DFT results

Formula & System & Functional & Remark & Bader charge on the reacting C atom in the transition state [e] & Bader charge on the reacting H atom in the transition state [e] \\
\hline
uncovered Ru(0001) surface & reaction Ru(EtCp)2 → C14H17Ru* + H* (dissociative adsorption), 1.01 nm² slab cell & r2SCAN+rVV10 & crowded by its periodic images & -0.16 & -0.04 \\